r²SCAN predicts that MnAuZn4 (space group P6/mmm) has an Au quadrupolar coupling magnitude of 136 MHz and a highest NQR transition frequency for Au of 67.8 MHz. r²SCAN gives NaHgAsO4 (space group Cmcm, No. 63) a Hg quadrupolar coupling magnitude of 432 MHz and a highest NQR transition frequency for Hg of 222 MHz. r²SCAN predicts that LaAuAl4Si2 (space group R-3m, No. 166) has an Au quadrupolar coupling magnitude of 84.4 MHz and a highest NQR transition frequency for Au of 42.2 MHz. r²SCAN gives CaLaPtAu (space group Amm2) an Au quadrupolar coupling magnitude of 113 MHz and a highest NQR transition frequency for Au of 59.5 MHz.